First-principles data

r²SCAN gives KBiFeSbO6 [R3] a formation energy of -1.58 eV/atom. r2SCAN+rVV10 gives Cu₂MnSiSe₄ [I-42m, #121] a formation energy of -0.50 eV/atom. r²SCAN predicts that ReNi4 [I4/m] has a formation energy of -0.03 eV/atom. r²SCAN predicts that cesium tetrafluoroaluminate [P-62m, #189] has a formation energy of -3.67 eV/atom. r²SCAN predicts that Ba2GdBiO6 [Fm-3m] has a formation energy of -2.62 eV/atom. r²SCAN predicts that Cu₃Au₂O₆ [C2, #5] has a formation energy of -0.45 eV/atom. PBE gives BaHgS₂ [Pmc2₁, #26] a formation energy of -1.20 eV/atom. r2SCAN+rVV10 predicts that FeCrF6 [P42nm] has a formation energy of -2.85 eV/atom. r²SCAN predicts that Zr₂NiAl₃ [R-3m, #166] has a formation energy of -0.63 eV/atom. HSEsol gives SrCu₂S₂ [I4/mmm, #139] a formation energy of -1.11 eV/atom. r2SCAN+U+rVV10 predicts that Cs₂VBr₆ [I4/mmm, #139] has a formation energy of -1.45 eV/atom. r2SCAN+D4 predicts that SbSeOF₇ [P1, #1] has a formation energy of -2.08 eV/atom. r2SCAN+rVV10 predicts that Eu₂PO₃N [P-1, #2] has a formation energy of -2.58 eV/atom. r²SCAN predicts that Zr2AgIn [I4/mmm] has a formation energy of -0.23 eV/atom. HSE06 gives SrHfTeO₆ [P312, #149] a formation energy of -2.42 eV/atom. r²SCAN gives Mg₃Fe₃O₈ [R-3m, #166] a formation energy of -2.17 eV/atom.